the Boltzmann equation for a metal (on r2SCAN's electron-phonon coupling, with PBEsol's spin-orbit correction) run on As4 Cs3 In6 Sb2 (#71), spin-orbit: if heavy finished: r2SCAN electron-phonon resistivity at room temperature, SOC-corrected where applicable = 50.25 uOhm cm, electrical resistivity due to phonon scattering at room temperature along the least resistive direction = 20.88 uOhm cm, resistivity anisotropy ρ_max/ρ_min = 72.26, electronic mean free path ℓ at room temperature from r²SCAN, with any spin–orbit coupling correction included = 7.7 nm, electron Drude lifetime τD at room temperature from r2SCAN, with spin–orbit correction if any = 7.5 fs, r2SCAN resistivity of a square wire of width 8 nm at room temperature, including any spin-orbit correction = 30.4 uOhm cm
phonons alone in r2SCAN, at 300 K run on Co1 Ni5 S4 (#5), spin-orbit: if heavy finished: r2SCAN electron-phonon resistivity at room temperature, SOC-corrected where applicable = 27.70 uOhm cm, electronic mean free path ℓ at room temperature from r²SCAN, with any spin–orbit coupling correction included = 7.6 nm
phonons alone in r2SCAN, at 300 K run on O2 S4 Si4 Zr5 (#107), spin-orbit: if heavy finished: r2SCAN electron-phonon resistivity at room temperature, SOC-corrected where applicable = 39.54 uOhm cm, electronic mean free path ℓ at room temperature from r²SCAN, with any spin–orbit coupling correction included = 11.8 nm
phonons alone in r2SCAN, at 300 K run on C49 TiSi₂, spin-orbit: if heavy finished: r2SCAN electron-phonon resistivity at room temperature, SOC-corrected where applicable = 17.03 uOhm cm, electronic mean free path ℓ at room temperature from r²SCAN, with any spin–orbit coupling correction included = 14.3 nm